Calculated properties

baddeleyite-type HfO2, nearest-neighbor Si_Hf–O_i pair, minimum-energy configuration at every charge state
functional: r²SCAN
remark: the supercell may bias an open shell's anisotropy; not checked against measurements
linear strain dependence of the formation energy under in-plane biaxial tension on (001), defect charge +1, Fermi level pinned at the valence band edge: 117 meV/%
strain coefficient of the formation energy for uniaxial stress along [100], tension positive, charge state q = +1, EF = VBM: 61 meV/%

ZnCdPt2 (space group P4/mmm)
functional: LAK
remark: not checked against measurements
areal ballistic conductance for transport normal to the (001) plane: 0.727 ×10¹⁵ S/m²
areal ballistic conductance for transport normal to the (100) plane: 0.651 ×10¹⁵ S/m²
areal ballistic conductance for transport normal to the (110) plane: 0.593 ×10¹⁵ S/m²
areal ballistic conductance for transport normal to the (101) plane: 0.636 ×10¹⁵ S/m²
areal ballistic conductance for transport normal to the (111) plane: 0.613 ×10¹⁵ S/m²
average Sharvin conductance per unit area over all plane orientations: 0.651 ×10¹⁵ S/m²

amorphous In-Zn oxide (In:Zn = 1:1), O atom (bonded to 3 In and 1 Zn; to 2 In and 1 Zn without the defect; 3.59 Å from the defect) at an O vacancy (charge 0; the missing O was bonded to 3 In and 1 Zn; nearest metals In at 2.0 Å, In at 2.4 Å, Zn at 2.6 Å, In at 2.8 Å and Zn at 3.4 Å)
functional: LAK on r²SCAN geometries
remark: such values missed their lab check; a learned potential made the glass
¹⁷O quadrupolar coupling constant C_Q: 3.20 MHz

Hf (space group P6_3/mmc), Hf vacancy diffusion, host-atom diffusion
functional: optB86b-vdW on r²SCAN geometries
remark: not checked against measurements
3D migration barrier: 0.93 eV